First-principles data

hexagonal GaN, scandium incorporated on the gallium sublattice neighboring the nitrogen self-interstitial (Sc_Ga–N_i), charge +2, spin 1/2, about Cs symmetry, nucleus: Ga with 4 N at 1.91 to 2.01 Å, 4.54 Å from the atom with the most spin, mean of 2 alike by DFT-HSE06 (remark: the sign means little, as η is near 1) → CQ(⁶⁹Ga) 19.8 MHz, asymmetry parameter η 0.99